Simulation summary

TASK on r2SCAN+rVV10 geometries predicts that a shorted capacitor of polar (Pca21) HfO2 (001) between Pt(111) electrodes (8 cation planes thick, fcc Pt strained to fit the film, abrupt single-domain model, polarization counted from cubic fluorite) (remark: not checked against measurements; the electrode is strained by up to 6.2%; an electrode reconstructed) has an out-of-plane electric field Ez inside the film (negative if antiparallel to P) of 1.6 MV/cm.
RPBE on r2SCAN+rVV10 geometries predicts that a shorted capacitor of tetragonal (P4mm) BaTiO3 (001) between RuO2-ended SrRuO3(001) electrodes (17 cation planes thick, ending in BaO, at -2% biaxial strain, cubic perovskite SrRuO3 strained to fit the film, abrupt single-domain model) (remark: not checked against measurements; sensitive to spin; carriers spilled into the film in r2SCAN+rVV10, so barriers and fields reflect a pinned band edge, not the interface) has an out-of-plane electric field Ez inside the film (negative if antiparallel to P) of -3.7 MV/cm.
RPBE on r2SCAN+rVV10 geometries gives a tetragonal BaTiO3(001) thin film (space group P4mm) with vanadium (001) top and bottom electrodes shorted together (16 cation planes thick, ending in TiO2 below and BaO above, bcc V strained to fit the film, abrupt single-domain model, polarized away from the top interface, reached by spontaneous reversal from the opposite polarity) (remark: not checked against measurements; the electrode is strained by up to 5.9%; carriers spilled into the film in r2SCAN+rVV10, so barriers and fields reflect a pinned band edge, not the interface) an out-of-plane electric field Ez inside the film (negative if antiparallel to P) of 1.3 MV/cm.
LDA on r2SCAN+rVV10 geometries gives a shorted capacitor of polar (Pca21) Hf0.5Zr0.5O2 (001) between W(110) electrodes (8 cation planes thick, ordered alloy, bcc W strained to fit the film, abrupt single-domain model, polarization counted from cubic fluorite, with W in place of all the outermost cations and 1 O added for each outermost cation at its top interface, polarized toward the top interface) (remark: not checked against measurements) an out-of-plane electric field Ez inside the film (negative if antiparallel to P) of -0.9 MV/cm.
LDA on r2SCAN+rVV10 geometries predicts that a short-circuited Ru(0001)/wurtzite AlN(0001)/Ru(0001) capacitor (12 cation planes thick, hcp Ru strained to fit the film, abrupt single-domain model) (remark: not checked against measurements; sensitive to the k-mesh) has an out-of-plane electric field Ez inside the film (negative if antiparallel to P) of 0.6 MV/cm.
RPBE on r2SCAN+rVV10 geometries predicts that t-PbTiO3(001) (space group P4mm) between Ir-terminated IrAl(001) electrodes in short circuit (16 cation planes thick, ending in TiO2 below and PbO above, CsCl-type IrAl strained to fit the film, abrupt single-domain model, polarized toward the top interface) (remark: not checked against measurements; the electrode is strained by up to 8.3%) has an out-of-plane electric field Ez inside the film (negative if antiparallel to P) of -0.1 MV/cm.
RPBE on r2SCAN+rVV10 geometries gives a shorted capacitor of wurtzite GaN (0001) between Hf-ended HfN(111) electrodes (8 cation planes thick, rock-salt HfN strained to fit the film, single domain) (remark: not checked against measurements; an interface reacted; a band edge is near the Fermi level in r2SCAN+rVV10, so carriers may spill into the film) an out-of-plane electric field Ez inside the film (negative if antiparallel to P) of -6.3 MV/cm.
TASK on r2SCAN+rVV10 geometries predicts that a wurtzite Al0.67Sc0.33N(0001) capacitor with short-circuited Al(111) electrodes (8 cation planes thick, ordered alloy with zigzag chains of the rarer cation, fcc Al strained to fit the film, abrupt single-domain model, with 1/3 H added for each outermost cation at its top interface, polarized away from the top interface) (remark: not checked against measurements; an electrode reconstructed) has an out-of-plane electric field Ez inside the film (negative if antiparallel to P) of 1.4 MV/cm.
PBEsol on r2SCAN+rVV10 geometries predicts that a shorted capacitor of tetragonal (P4mm) KNbO3 (001) between Au(001) electrodes (17 cation planes thick, ending in NbO2, fcc Au strained to fit the film, abrupt single-domain model) (remark: not checked against measurements; sensitive to the k-mesh; carriers spilled into the film in r2SCAN+rVV10, so barriers and fields reflect a pinned band edge, not the interface) has an out-of-plane electric field Ez inside the film (negative if antiparallel to P) of -0.1 MV/cm.
r2SCAN+rVV10 predicts that a shorted capacitor of polar (Pca21) Hf0.5Zr0.5O2 (001) between Mo(110) electrodes (8 cation planes thick, ordered alloy, bcc Mo strained to fit the film, single domain, polarization counted from cubic fluorite, with Si in place of all the outermost cations at its top interface, polarized away from the top interface) (remark: not checked against measurements) has an out-of-plane electric field Ez inside the film (negative if antiparallel to P) of -0.1 MV/cm.
PBEsol on r2SCAN+rVV10 geometries gives (0001)-oriented wurtzite Al0.67Sc0.33N between short-circuited titanium-terminated TiN(111) electrodes (thickness = 16 cation planes, lower-concentration cation in ordered zigzag chains, misfit strain applied to the rock-salt TiN electrodes, abrupt interfaces and a single domain assumed) (remark: not checked against measurements; the electrode is strained by up to 5.6%) an out-of-plane electric field Ez inside the film (negative if antiparallel to P) of 2.6 MV/cm.
r2SCAN+rVV10 gives a shorted capacitor of polar (Pca21) HfO2 (111) between Ir(111) electrodes (6 cation planes thick, fcc Ir strained to fit the film, abrupt single-domain model, polarization counted from cubic fluorite) (remark: not checked against measurements) an out-of-plane electric field Ez inside the film (negative if antiparallel to P) of 0.9 MV/cm.
PBEsol on r2SCAN+rVV10 geometries predicts that a tetragonal P4mm KNbO3(001) slab between two TiC(001) contacts held at the same potential (17 cation planes thick, ending in KO, rock-salt TiC strained to fit the film, abrupt single-domain model) (remark: not checked against measurements; the electrode is strained by up to 8.1%; sensitive to the k-mesh; carriers spilled into the film in r2SCAN+rVV10, so barriers and fields reflect a pinned band edge, not the interface) has an out-of-plane electric field Ez inside the film (negative if antiparallel to P) of -2.0 MV/cm.
PBEsol on r2SCAN+rVV10 geometries gives (0001)-oriented wurtzite AlN between short-circuited silicon-terminated CoSi2(001) electrodes (8-cation-layer film, CaF2-type CoSi2 strained to the film lattice, abrupt monodomain model) (remark: not checked against measurements; an electrode reconstructed) an out-of-plane electric field Ez inside the film (negative if antiparallel to P) of 6.1 MV/cm.
PBEsol on r2SCAN+rVV10 geometries gives a shorted capacitor of wurtzite GaN (0001) between RhAl(110) electrodes (8 cation planes thick, CsCl-type RhAl strained to fit the film, abrupt single-domain model) (remark: not checked against measurements; the electrode is strained by up to 7.4%) an out-of-plane electric field Ez inside the film (negative if antiparallel to P) of 3.7 MV/cm.
RPBE on r2SCAN+rVV10 geometries gives a shorted capacitor of polar (Pca21) ZrO2 (001) between RhAl(110) electrodes (8 cation planes thick, CsCl-type RhAl strained to fit the film, abrupt single-domain model, polarization counted from cubic fluorite) (remark: not checked against measurements) an out-of-plane electric field Ez inside the film (negative if antiparallel to P) of 1.2 MV/cm.
PBEsol on r2SCAN+rVV10 geometries predicts that the short-circuited Cu(110)/Pca2_1-Hf0.5Zr0.5O2(001)/Cu(110) heterostructure (8 cation layers thick, ordered alloy, fcc Cu strained to match the film, abrupt interfaces, single domain, polarization relative to cubic fluorite) (remark: not checked against measurements) has an out-of-plane electric field Ez inside the film (negative if antiparallel to P) of 0.6 MV/cm.
self-consistent HSE06 on r2SCAN+rVV10 geometries predicts that a wurtzite GaN(0001) capacitor with short-circuited Pt(111) electrodes (8 cation planes in the film, lattice mismatch taken up by straining the fcc platinum, sharp-interface monodomain model) (remark: not checked against measurements; a hybrid is unreliable in the metal) has an out-of-plane electric field Ez inside the film (negative if antiparallel to P) of 0.4 MV/cm.
TASK on r2SCAN+rVV10 geometries gives a tetragonal PbZr0.5Ti0.5O3(001) thin film (space group P4mm) with platinum (001) top and bottom electrodes shorted together (17 cation planes thick, ending in PbO, ordered alloy, fcc Pt strained to fit the film, abrupt single-domain model) (remark: not checked against measurements) an out-of-plane electric field Ez inside the film (negative if antiparallel to P) of -1.6 MV/cm.
LDA on r2SCAN+rVV10 geometries predicts that a shorted capacitor of tetragonal (P4mm) PbTiO3 (001) between SrO-ended SrRuO3(001) electrodes (17 cation planes thick, ending in TiO2, cubic perovskite SrRuO3 strained to fit the film, abrupt single-domain model, with Zr in place of all the outermost cations at its top interface, polarized away from the top interface) (remark: not checked against measurements; sensitive to spin; carriers spilled into the film in r2SCAN+rVV10, so barriers and fields reflect a pinned band edge, not the interface) has an out-of-plane electric field Ez inside the film (negative if antiparallel to P) of -3.1 MV/cm.
PBEsol on r2SCAN+rVV10 geometries gives a short-circuited MoSi2(110)/wurtzite GaN(0001)/MoSi2(110) capacitor (8 cation planes thick, tetragonal MoSi2 strained to fit the film, single domain) (remark: not checked against measurements; the electrode is strained by up to 5.8%; an electrode reconstructed; an interface reacted) an out-of-plane electric field Ez inside the film (negative if antiparallel to P) of 3.2 MV/cm.
LDA on r2SCAN+rVV10 geometries gives a shorted capacitor of tetragonal (P4mm) PbTiO3 (001) between Rh-ended RhAl(001) electrodes (16 cation planes thick, ending in TiO2 below and PbO above, CsCl-type RhAl strained to fit the film, abrupt single-domain model, polarized toward the top interface) (remark: not checked against measurements; the electrode is strained by up to 7.8%) an out-of-plane electric field Ez inside the film (negative if antiparallel to P) of -0.9 MV/cm.
TASK on r2SCAN+rVV10 geometries gives FE Hf0.5Zr0.5O2 (orthorhombic, Pca21, (001) orientation) contacted on both sides by TaN(001) electrodes shorted together (8 cation layers, ordered alloy, rock-salt TaN strained to match the film, abrupt interfaces, single domain, polarization referenced to cubic fluorite) (remark: not checked against measurements; the electrode is strained by up to 6.9%) an out-of-plane electric field Ez inside the film (negative if antiparallel to P) of -2.5 MV/cm.
r2SCAN+rVV10 gives a (100)-oriented tetragonal ZrO2 film (P42/nmc) sandwiched between short-circuited silicon-terminated CoSi2(001) electrodes (8 cation planes thick, clamped to the polar phase's lattice, pseudocubic indices, fourfold axis in the plane along the polar phase's long axis, fluorite-type CoSi2 strained to fit the film, abrupt single-domain model) (remark: not checked against measurements; the film's middle turned polar) an electric field across the film thickness (magnitude) of 0.1 MV/cm.
RPBE on r2SCAN+rVV10 geometries predicts that a shorted capacitor of wurtzite Al0.67Sc0.33N (0001) between Pt(111) electrodes (8 cation planes thick, ordered alloy with zigzag chains of the rarer cation, fcc Pt strained to fit the film, abrupt single-domain model, with 1/3 H added for each outermost cation at its top interface, polarized toward the top interface) (remark: not checked against measurements) has an out-of-plane electric field Ez inside the film (negative if antiparallel to P) of 1.4 MV/cm.
RPBE on r2SCAN+rVV10 geometries gives a shorted capacitor of tetragonal (P4mm) BaTiO3 (001) between Au(001) electrodes (17 cation planes thick, ending in BaO, fcc Au strained to fit the film, abrupt single-domain model) (remark: not checked against measurements) an out-of-plane electric field Ez inside the film (negative if antiparallel to P) of -1.5 MV/cm.
TASK on r2SCAN+rVV10 geometries gives the short-circuited Ag(111)/Pca2_1-Hf0.5Zr0.5O2(001)/Ag(111) heterostructure (8 cation layers thick, ordered alloy, fcc Ag strained to match the film, abrupt interfaces, single domain, polarization relative to cubic fluorite) (remark: not checked against measurements) an out-of-plane electric field Ez inside the film (negative if antiparallel to P) of 1.6 MV/cm.
TASK on r2SCAN+rVV10 geometries gives a short-circuited Re(0001)/wurtzite Al0.67Sc0.33N(0001)/Re(0001) capacitor (abrupt-interface single-domain model, film of 8 cation layers, zigzag-chain ordering of the minority cation, hcp Re coherently strained to the film) (remark: not checked against measurements) an out-of-plane electric field Ez inside the film (negative if antiparallel to P) of 0.5 MV/cm.
TASK on r2SCAN+rVV10 geometries predicts that the short-circuited Pd(111)/Pca2_1-ZrO2(001)/Pd(111) heterostructure (8 cation layers thick, fcc Pd strained to match the film, abrupt interfaces, single domain, polarization referenced to cubic fluorite) (remark: not checked against measurements; the electrode is strained by up to 5.9%) has an out-of-plane electric field Ez inside the film (negative if antiparallel to P) of 2.1 MV/cm.
r2SCAN+rVV10 predicts that a wurtzite AlN(0001) capacitor with short-circuited W(110) electrodes (single-domain slab with 10 cation planes, bcc tungsten strained to fit it, atomically abrupt interfaces) (remark: not checked against measurements) has an out-of-plane electric field Ez inside the film (negative if antiparallel to P) of 3.9 MV/cm.
r2SCAN+rVV10 predicts that a shorted capacitor of polar (Pca21) HfO2 (001) between Mo(110) electrodes (8 cation planes thick, bcc Mo strained to fit the film, abrupt single-domain model, polarization counted from cubic fluorite) (remark: not checked against measurements) has an out-of-plane electric field Ez inside the film (negative if antiparallel to P) of 1.3 MV/cm.
PBEsol on r2SCAN+rVV10 geometries predicts that a tetragonal P4mm PbTiO3(001) slab between two TiN(001) contacts held at the same potential (17 cation planes thick, ending in TiO2, rock-salt TiN strained to fit the film, abrupt single-domain model) (remark: not checked against measurements; the electrode is strained by up to 8.1%; sensitive to the k-mesh; carriers spilled into the film in r2SCAN+rVV10, so barriers and fields reflect a pinned band edge, not the interface) has an out-of-plane electric field Ez inside the film (negative if antiparallel to P) of -1.3 MV/cm.